DFT results

rev-vdW-DF2 predicts that N2O* → NO* + N* on Mo(110) precovered with 1.8 CH2CHCHCH2/nm² (1.12 nm² cell) (remark: this method missed its lab check on clean surfaces' barriers; the layer rearranges into a lower form than its reference; the layer has a lower arrangement that the search missed; the layer rearranges into a higher form than its reference, and a lower one may exist) has a reverse activation barrier from the separately adsorbed products of 2.72 eV. rev-vdW-DF2 gives the reaction SiH4* + Cl* → SiH3* + HCl* on Ni-terminated δ-Ni2Si(100) (axes b < a < c) precovered with 5.7 Cl per nm² (1.05 nm² cell) (remark: this method missed its lab check on clean surfaces' barriers; an adsorbed state may be short-lived; the barrier may be too high, as the path starts above the reactants' lowest state) a reverse activation barrier from the separately adsorbed products of 1.26 eV. r2SCAN+rVV10//rev-vdW-DF2 gives the reaction Si2H6* → 2 SiH3* on Ir(111) precovered with 2.5 Me-amd per nm² (1.61 nm² cell, Me-amd: N,N'-dimethylacetamidinate) (remark: the same calculation in rev-vdW-DF2 missed its lab check on clean surfaces' barriers; a bond is so stretched that an adsorbate may be little more than its pieces; the path may rise further; only an estimate, as no saddle converged) a reverse activation barrier from the separately adsorbed products of 4.68 eV. optB88-vdW//rev-vdW-DF2 gives the reaction Si2H6* → SiH3SiH2* + H* on Ru(0001) precovered with 11.8 F per nm² (1.02 nm² cell) (remark: the same calculation in rev-vdW-DF2 missed its lab check on clean surfaces' barriers; an adsorbed state may be short-lived; the barrier may be too high, as the path starts above the reactants' lowest state; an earlier saddle may be higher) a reverse activation barrier from the separately adsorbed products of 0.80 eV. RPBE//rev-vdW-DF2 predicts that N2O* → NO* + N* on Rh(111) with 2.5 nm⁻² of preadsorbed N,N'-dimethylacetamidinate (1.57 nm² cell, Me-amd: N,N'-dimethylacetamidinate) has a reverse activation barrier from the separately adsorbed products of 2.06 eV and an energy of the transition state relative to the gas-phase reactant of 0.56 eV. optB88-vdW//rev-vdW-DF2 gives the surface reaction MoF(a) → Mo(a) + F(a) over Si-terminated Mo3Si(110) precovered by Si at 14.8 per nm² (1.35 nm² cell) (remark: the same calculation in rev-vdW-DF2 missed its lab check on clean surfaces' barriers; the surface itself rearranges; the layer rearranges into a higher form than its reference, and a lower one may exist; an adsorbed state may be short-lived; the layer has a lower arrangement that the search missed; the barrier may be too high, as the path starts above the reactants' lowest state; the saddle has no imaginary mode on a rigid slab; a lower path, on which other bonds change too, may exist) a reverse activation barrier from the separately adsorbed products of 0.97 eV. RPBE//rev-vdW-DF2 predicts that the SiH2I2* → SiHI2* + H* reaction on CO-precovered (6.2 CO/nm²) RuSi(110) of CsCl type with Ru/Si termination (0.97 nm² cell) has a reverse activation barrier from the separately adsorbed products of 0.86 eV and an energy of the transition state relative to the gas-phase reactant of 1.26 eV. optB88-vdW//rev-vdW-DF2 predicts that the reaction CO2* → CO* + O* on Ni/Si-terminated NiSi(111) precovered with 8.6 CO per nm² (1.16 nm² cell) (remark: the same calculation in rev-vdW-DF2 missed its lab check on clean surfaces' barriers; the layer rearranges into a higher form than its reference, and a lower one may exist; the surface itself rearranges) has a reverse activation barrier from the separately adsorbed products of 0.72 eV. r2SCAN+rVV10//rev-vdW-DF2 predicts that the SiH3CH3* → CH3* + SiH3* step on Si-terminated tetragonal-phase MoSi2(112) at a C6H6 pre-coverage of 1.8 nm⁻² (1.65 nm² cell) (remark: the same calculation in rev-vdW-DF2 missed its lab check on clean surfaces' barriers; an adsorbed state may be short-lived) has a reverse activation barrier from the separately adsorbed products of 2.25 eV. r2SCAN+rVV10//rev-vdW-DF2 gives the reaction W(CH3)* → W* + CH3* on Si-terminated tetragonal WSi2(112) precovered with 4.8 CH per nm² (1.24 nm² cell) (remark: the same calculation in rev-vdW-DF2 missed its lab check on clean surfaces' barriers; the layer rearranges into a higher form than its reference, and a lower one may exist; the surface itself rearranges; only an estimate, as no saddle converged) a reverse activation barrier from the separately adsorbed products of 1.83 eV. rev-vdW-DF2 gives the reaction Si2H6* → 2 SiH3* on Si-terminated NiSi2(111) precovered with 15.6 Ni per nm² (1.15 nm² cell) (remark: this method missed its lab check on clean surfaces' barriers; the surface itself rearranges) a reverse activation barrier from the separately adsorbed products of 1.35 eV and an energy of the transition state relative to the gas-phase reactant of -2.30 eV.